{"compound": "WAlO4(110) surface", "space_group": "C2/m", "system": "against: TiO2", "method": "r²SCAN+rVV10", "semilocal ionization energy [eV]": 5.98, "semilocal electron affinity χ = E_vac − E_C [eV]": 4.57}